amorphous SiO₂ with a surface OH concentration of 4.1 × 10¹⁴ cm⁻², etch step (*O)2Si(OH)2 + H2O(g) + H2O(g) → (*O)Si(OH)3 + *OH + H2O(g) (H2O breaking the Si-O back bond, with a second H2O as the proton's relay; once the site has reacted with 1 H2O), Si site with initial Si-O bond lengths of 1.62, 1.63, 1.63 and 1.64 Å, cleavage of the 1.63 Å bond, 1.45 nm² surface cell / r2SCAN+rVV10 (remark: one patch of a glass that a learned potential made; one site of one small amorphous model; the surface is metastable, as it has a lower form) / length of the newly formed Si–O bond in the product: 1.63 angstrom / length of the newly formed O–H bond in the product: 0.97 angstrom
lone gold atom on a free-standing one-layer 1H-MoS₂ membrane with one missing S atom in the top face / RPBE on r2SCAN+rVV10 geometries (remark: the same calculation in r2SCAN+rVV10 missed its lab check) / binding energy at the global-minimum site with respect to the free atom, positive if bound: 1.85 eV / penetration transition-state energy vs. free atom: 4.28 eV / ΔE_min (ref. adatom on pristine sheet): -1.52 eV / energy relative to an adatom on the pristine sheet at the transition state for passing through: 4.61 eV
MgO, C interstitial, neutral charge state, spin magnetic moment 2 μB / PBEsol (partly with r2SCAN force constants) + T-matrix and Boltzmann transport (remark: the same calculation in r2SCAN missed its lab check; leaves out scattering by the defect's spin or reorientation) / lattice thermal conductivity at 300 K for a defect concentration of 1 × 10¹⁷ cm⁻³: 54.2 W/m-K / kL (300 K, defect conc. 1e18 cm⁻³): 54.0 W/m-K / lattice thermal conductivity (LTC) with 1 × 10^19 defects/cm^3 at T = 300 K: 51.7 W/m-K / kph (300 K, defect conc. 1e20 cm⁻³): 38.8 W/m-K / lattice thermal conductivity (LTC) with 1 × 10^21 defects/cm^3 at T = 300 K: 17.5 W/m-K
reduced-density amorphous InGaZnO₄ (ρ = 5.24 g cm⁻³), O atom (bonded to 1 In and 2 Ga; 2.52 Å from the defect) at an O vacancy holding one H (charge -1; as H on metal; the missing O was bonded to 2 Ga and 1 Zn; nearest metals Ga at 1.4 Å, Ga at 1.4 Å, Zn at 1.9 Å, Ga at 3.8 Å and In at 3.8 Å) / r²SCAN (remark: not checked against measurements; a learned potential made the glass; metals trap two of the electrons, and in HSE06 such forms are almost never as stable as charge +1; without the cell's charged background, about 0.2 eV higher per unit of positive charge; with the core hole its sign may differ) / O 1s XPS binding energy shift (initial-state approximation) referenced to the mean of all O sites in the defect-free film: -0.18 eV / initial-state oxygen 1s core-electron binding energy minus that of the same atom without the defect: -0.22 eV